Simulation summary

Within GGA-PBE, PbSi$_{2}$Ge$_{3}$ [I$\bar{4}$m2, no. 119] (remark: doubtful: it includes the strain energy of another functional's geometry) is found to have an E$_{form}$ of 0.2 eV atom⁻¹.
Within DFT-LDA, ordered WReS$_{3.5}$Se$_{0.5}$ [Pm, no. 6] (remark: doubtful: it includes the strain energy of another functional's geometry) is found to have an E$_{form}$ of -0.7 eV atom⁻¹.
Within PET-MAD-S 1.6 (machine-learned potential), Ge$_{5}$C$_{3}$ [P$\bar{4}$3m, no. 215] is found to have an E$_{form}$ of 0.6 eV atom⁻¹.
Within PET-OMAD-S (machine-learned potential), Ta5MoN6 [Pmm2] is found to have an E$_{form}$ of -1.2 eV atom⁻¹.
Ti$_{6}$AlSiC$_{4}$ [P$\bar{6}$m2, no. 187] was studied in PET-OMat-S (machine-learned potential), where its E$_{form}$ equals -0.8 eV atom⁻¹.
Within GGA-PBEsol, HfMnSi2 [Pmn21] is found to have an E$_{form}$ of -0.6 eV atom⁻¹.
Within PET-OMat-S (machine-learned potential), NaGe$_{2}$ [P$\bar{3}$m1, no. 164] is found to have an E$_{form}$ of 0.0 eV atom⁻¹.
TaWS$_{4}$ [P$\bar{6}$m2, no. 187] was studied in PBE+D3(BJ), where its E$_{form}$ equals -1.0 eV atom⁻¹.